DFT results

1. a-GaZnO (Ga:Zn = 5:1), Ga atom (bonded to 5 O; 3.89 Å from the defect) at an O vacancy with one H 3.9 Å away (charge -1; as H on metal; the missing O was bonded to 2 Ga and 2 Zn; the metals nearest to the vacant site are Ga at 1.4 Å, Ga at 1.7 Å, Ga at 2.1 Å, Ga at 3.0 Å and Ga at 3.6 Å): HSE06 on r²SCAN geometries (remark: such values missed their lab check; a learned potential made the glass; metals trap two of the electrons) ⁷¹Ga quadrupole coupling constant (C_Q) 14.0 MHz
2. zircon-type HfSiO₄, Y-vacancy pair (YHf–VO), charge 0, spin 1/2, about Cs symmetry, nucleus: Si with 3 O at 1.61 to 1.62 Å, with the most spin: HSE (remark: this charge is never the stable one) spin density integrated over the atom's Voronoi cell 0.554 electrons, spin-up minus spin-down s occupation in the atom's PAW sphere 0.062 electrons, PAW-sphere p spin population of the atom 0.120 electrons, N_d↑ − N_d↓ in the atom's PAW sphere 0.026 electrons
3. Al(acac)(CH₃)₂(a) = Al(acac)(CH₃)(a) + CH₃(a) on Ru(10-11), acac: acetylacetonate: optB88-vdW//rev-vdW-DF2 (remark: the same calculation in rev-vdW-DF2 missed its lab check) E_TS − E_IS, with the adsorbed reactant as initial state 0.11 eV, E_TS relative to the gas-phase reactant -2.79 eV
4. amorphous In-Ga-Zn oxide (In:Ga:Zn = 4:1:1), O atom (neighbours Ga at 1.89 Å (which has 4 O), Ga at 1.89 Å (4 O), In at 2.27 Å (5 O), In at 2.28 Å (6 O); 2.49 Å from the defect) at an O vacancy (charge +2; the missing O was bonded to 3 In and 1 Ga; nearest metals Ga at 2.3 Å, In at 2.6 Å, In at 2.6 Å, In at 2.6 Å and Zn at 2.7 Å), 1 eV broadening, energy scale calibrated to ZnO's measured peak: LAK with a full core hole on r²SCAN geometries (remark: not checked against measurements; a learned potential made the glass) O K-edge absorption cross section at the 1st of 2 peaks 1.08 Mb, σ_abs at O K-edge peak 2 of 2 0.99 Mb